| crystal | space group | case | theory | remark | mean electron effective mass [electron masses] | lab value |
|---|---|---|---|---|---|---|
| K4AlTaCl12 | R-3m | +2.4% biaxial strain in the (10-10) plane, other dimensions held | AM05 | doubtful | 1.82 | - |
| Sc2SeTe2 | - | two-dimensional crystal, in-plane uniaxial ε = +1.2%, ⊥ shortest lattice translation | DFT (PBE) | doubtful | 0.56 | - |
| tetragonal ordered InP0.5As0.5 | I-42d | - | r2SCAN+D4 | - | 0.04 | - |
| Ge3SiO8 | R-3 | - | DFT (PBEsol) | - | 0.21 | - |
| rhombohedral CdBaF2Cl2 | R-3m | - | DFT (PBE) | - | 0.70 | - |
| wurtzite MgO | P63mc | at 1.5 GPa | PBEsol+D3 | - | 0.34 | - |
| monoclinic ZrGeSiO6 | P2 | - | DFT (PBEsol) | - | 0.74 | - |
| monoclinic MnCdSe2 | Pm | - | DFT (PBEsol) | - | 0.15 | - |
| orthorhombic SbTaO4 | Cmmm | - | DFT (LDA) | - | 0.39 | - |
| trigonal ordered In0.625Al0.375N | P3m1 | biaxial ε∥ = -1.6%, (0001) plane | DFT (PBE) | doubtful: the gap is so narrow that the bands may be inverted | 0.08 | - |
| zinc-blende CdS | - | biaxial ε∥ = -3%, (111) plane | DFT (PBE) | - | 0.12 | unstrained CdS (phase not stated): electron mass 0.21 m_e (averaged effective mass) |
| ferroelectric LiNbO3 | R3c | -1.5% biaxial strain in the (11-20) plane | DFT (PBEsol) | doubtful | 1.22 | - |
| monoclinic Hf3Ge3N8 | C2 | - | AM05 | - | 0.68 | - |
| ZrHf2Se6 | - | two-dimensional crystal | DFT (PBE) | - | 0.31 | - |
| GeSb2STe3 | - | two-dimensional crystal, in-plane uniaxial ε = -3%, ⊥ shortest lattice translation | GLLB-SC | - | 0.29 | - |
| Ge3Si5 | Cm | +0.75% uniaxial strain along [100] | DFT (PBEsol) | - | 0.26 | - |